According to GGA-PBEsol, Y₆ZnSe₅ in No. 12 has a density of states within about 0.4 eV of the Fermi level of 0.403 states/eV per atom, a shear modulus (Hill average) of 44.23 GPa, a Young's modulus (Hill average) of 111.7 GPa, a Poisson's ratio (Hill average) of 0.262, a longitudinal speed of sound in a polycrystal of 4.821 km/s and a transverse speed of sound in a polycrystal of 2.736 km/s.
According to GGA-PBEsol, Ti₄Pd₂Si₃Ge in No. 38 has a density of states within about 0.4 eV of the Fermi level of 0.602 states/eV per atom, a shear modulus (Hill average) of 98.21 GPa, a Young's modulus (Hill average) of 245.9 GPa, a highest zone-centre vibration of the computed cell of 463.2 cm⁻¹, an energy of mixing from Ti2PdSi2 and Ti2PdGe2 in the P4/mbm structure of 2.070 meV/atom and a Poisson's ratio (Hill average) of 0.252.
According to GGA-PBEsol, Nb₂Pd₄TlGa in No. 47 has a density of states within about 0.4 eV of the Fermi level of 0.669 states/eV per atom.
At the GGA-PBEsol level, P_Te in CrPd₅Te in No. 123 (1/4 substitution) (remark: not the ground state) shows a density of states within about 0.4 eV of the Fermi level of 0.797 states/eV per atom, a spin polarisation near the Fermi level of 66.59 %, a net spin moment of the cell of 14.53 μB and a largest spin moment on one atom of 3.264 μB.
At the r²SCAN level, neutral Nᵢ in Ni₇Sn in No. 225 (supercell size: 32 atoms) shows a density of states within about 0.4 eV of the Fermi level of 0.956 states/eV per atom, a spin polarisation near the Fermi level of -52.37 %, a net spin moment of the cell of 10.68 μB and a largest spin moment on one atom of 0.885 μB.
According to r²SCAN+SOC, neutral Va_V in TaVRh₆ in No. 123 (supercell size: 32 atoms) has a density of states within about 0.4 eV of the Fermi level of 0.744 states/eV per atom.
According to HSE, Ti_Sc in Mg₉LaSc₂ in No. 12 (1/6 substitution) has a density of states within about 0.4 eV of the Fermi level of 0.604 states/eV per atom, a spin polarisation near the Fermi level of 1.87 %, a net spin moment of the cell of 3.615 μB and a largest spin moment on one atom of 2.072 μB.
According to rMS-RPBEl, Ca₂Pd₂Al₄SiGe in No. 38 has a density of states within about 0.4 eV of the Fermi level of 0.264 states/eV per atom.
At the r²SCAN level, Ti₄Ru₃Ag in No. 69 shows a density of states within about 0.4 eV of the Fermi level of 0.618 states/eV per atom.
According to r²SCAN, IrGa₂ in No. 189 has a density of states within about 0.4 eV of the Fermi level of 0.273 states/eV per atom.
According to HSE, Au_Co in delafossite PdCoO₂ (1/7 substitution) has a density of states within about 0.4 eV of the Fermi level of 0.270 states/eV per atom.
According to r²SCAN, Al₂AsSb in No. 8 has a density of states within about 0.4 eV of the Fermi level of 0.271 states/eV per atom.
According to HSE, Ru₂Si in No. 62 has a density of states within about 0.4 eV of the Fermi level of 0.506 states/eV per atom.
According to GGA-PBEsol, Co_Fe in cubic BaFeO₃ (1/7 substitution) has a density of states within about 0.4 eV of the Fermi level of 0.267 states/eV per atom, a spin polarisation near the Fermi level of -26.46 %, a net spin moment of the cell of 23.35 μB and a largest spin moment on one atom of 2.692 μB.
At the r²SCAN+rVV10 level, Co substituting for Ti in beta-Ti3Au in Pm-3n (1 in 24) shows a density of states within about 0.4 eV of the Fermi level of 0.920 states/eV per atom.
According to r²SCAN+rVV10, Cu_Ge (next to 1 Al, 3 Mg and 3 Y) in MgYAlGe₂ in No. 156 (1/12 substitution) has a density of states within about 0.4 eV of the Fermi level of 0.237 states/eV per atom.
According to DFT-LDA, ScCo₄Al₈ in No. 71 has a density of states within about 0.4 eV of the Fermi level of 0.714 states/eV per atom.
According to r²SCAN+SOC, a neutral Mo vacancy (next to 4 Mo and 4 Ta) in Ta5Mo3 in Pmm2 (32-atom cell) has a density of states within about 0.4 eV of the Fermi level of 0.874 states/eV per atom.
At the HSE12s level, neutral Sc_Y (site 1 of 2) in La₂Y₃ScTe₆ in No. 2 (supercell size: 36 atoms) shows a density of states within about 0.4 eV of the Fermi level of 0.573 states/eV per atom.
At the r²SCAN+D3(BJ)-ATM level, neutral Sc_Zn in Sc₄PdZnAl₂ in No. 166 (supercell size: 32 atoms) shows a density of states within about 0.4 eV of the Fermi level of 0.742 states/eV per atom.
According to r²SCAN+D3(BJ)+SOC, LaAgSi in No. 63 has a density of states within about 0.4 eV of the Fermi level of 0.388 states/eV per atom.
According to GGA-PBEsol, neutral Co_Mo (next to 2 Co, 8 Mo and 2 Pt) in Mo₆CoPt in No. 123 (supercell size: 32 atoms) has a density of states within about 0.4 eV of the Fermi level of 1.002 states/eV per atom.
At the GGA-PBEsol level, Cr3Fe3GeAs2 in P31m shows a density of states within about 0.4 eV of the Fermi level of 0.979 states/eV per atom, a spin polarisation near the Fermi level of 25.30 % and a largest spin moment on one atom of 1.933 μB.
According to GGA-PBEsol, Sn_Al in Hf₂PdAl₃ in No. 194 (1/18 substitution) has a density of states within about 0.4 eV of the Fermi level of 0.773 states/eV per atom.
According to HSE, ZrZnInAl in Pmmm has a density of states within about 0.4 eV of the Fermi level of 0.226 states/eV per atom.
According to optB88-vdW, LaIr2Ge in I41/amd has a density of states within about 0.4 eV of the Fermi level of 0.419 states/eV per atom.
According to HSE, Ga substituting for Cu in Au3Cu in Pm-3m (1 in 8) has a density of states within about 0.4 eV of the Fermi level of 0.252 states/eV per atom.
According to r²SCAN, a neutral Ag-on-Y antisite in Y2AgGe2 in P4/mbm (30-atom cell) has a density of states within about 0.4 eV of the Fermi level of 0.406 states/eV per atom.
According to HSEsol, Ba₂Au in No. 139 has a density of states within about 0.4 eV of the Fermi level of 0.755 states/eV per atom.
According to r²SCAN, Ti_Sc in Mg₂ScPd in No. 63 (1/6 substitution) has a density of states within about 0.4 eV of the Fermi level of 0.660 states/eV per atom.
According to GGA-PBEsol, Hf3Mn8Al in P3m1 has a density of states within about 0.4 eV of the Fermi level of 1.167 states/eV per atom, a spin polarisation near the Fermi level of 3.27 % and a largest spin moment on one atom of 0.532 μB.
According to HSE, Pd substituting for Ni (next to 6 Fe and 6 Ni) in Fe2Ni7 in P-31m (1 in 21) has a density of states within about 0.4 eV of the Fermi level of 0.247 states/eV per atom, a spin polarisation near the Fermi level of -12.89 %, a net spin moment of the cell of 37.69 μB and a largest spin moment on one atom of 3.365 μB.